DFT results

Within r2SCAN+U, CuMn2AlO6 [C2/m, monoclinic] is found to have a formation enthalpy of -1.99 eV/atom. Within DFT (r2SCAN), Ti5N6 [P-4m2] is found to have a formation enthalpy of -1.72 eV/atom. Fe16Co32Si15 [Im-3m] was studied in DFT (r2SCAN), where its formation enthalpy equals -0.38 eV/atom. In experiments on HgTe (F-43m), the formation enthalpy is -7.6 kcal/mol, or -0.165 eV/atom (298 K). cinnabar HgTe [P3121, trigonal] was studied in r2SCAN+rVV10, where its formation enthalpy equals -0.15 eV/atom. CsTa2WS6 [P63/mcm, hexagonal] was studied in DFT (r2SCAN), where its formation enthalpy equals -1.29 eV/atom. Ag3Zn [P63/mmc, hexagonal] was studied in DFT (r2SCAN), where its formation enthalpy equals -0.01 eV/atom. Within DFT (r2SCAN), SrGa4O7 [C2/c, monoclinic] is found to have a formation enthalpy of -2.30 eV/atom. Within DFT (r2SCAN), pyrochlore Gd2Pd2O7 is found to have a formation enthalpy of -2.08 eV/atom.